Computed values

crystal  symmetry  method  nearest-neighbour bond length d(Al–Ge) [angstrom]  nearest-neighbour bond length d(Ca–Ge) [angstrom]
calcium aluminum germanide CaAl$_{2}$Ge$_{2}$  P6$_{3}$/mmc, No. 194  r2SCAN  2.53  3.07